First-principles data

1. Cu2HgSnSe2Te2 (space group Fmm2): optB88-vdW (remark: without LO-TO splitting) highest optical phonon frequency at Γ 187 cm-1
2. CsK2InCl6 (space group R-3, #148): DFT-r2SCAN average volume per atom 35 Å^3/atom
3. Ti2Sn3S4Se6 (space group P3m1): HSE03 calculated band gap 0.3 eV
4. MoCr7 (space group I4/mmm, #139): r2SCAN-L D(E) averaged from about 0.2 eV below to about 0.2 eV above EF 0.708 states/eV per atom
5. Ba3Sc2Cu2O5Te2 (space group I4/mmm, #139): DFT-r2SCAN effective mass of electrons 0.35 m_e
6. LaCuAl (space group Imm2): DFT-r2SCAN mass per unit volume 5.790 g/cm^3, mean nearest-neighbor separation 2.790 angstrom, a-axis lattice constant 4.571 angstrom, b 7.619 angstrom, unit-cell parameter c 7.558 angstrom, average distance from the Cu site to its 4 nearest neighbors 2.753 angstrom
7. Rb3CdH5 (space group I4/mcm, #140), constrained to the Cs3CdH5 lattice: DFT-PBEsol calculated band gap 3.0 eV
8. ZrTi2Ru (space group P4/mmm, #123): PET-OMat-S (machine-learned potential) bulk elastic modulus 131 GPa
9. K3InNb2O8 (space group P-3m1, #164): AM05 harmonic mean of the directional hole effective masses 2.507 m_e
10. ordered ZnSe0.5Te0.5 (space group R3m, #160), +3% (0001) biaxial strain, out-of-plane dimension fixed: DFT-HSE06 calculated band gap 1.4 eV [experiment: unstrained ZnSe0.5Te0.5 (alloy, F-43m): band gap = 2.12 eV]
11. Ca2PdInN (space group P4/mmm, #123): PBEsol+SOC D(E) averaged from about 0.2 eV below to about 0.2 eV above EF 0.678 states/eV per atom
12. Y3CoNi2 (space group P4/mmm, #123): BEEF-vdW average volume per atom 19 Å^3/atom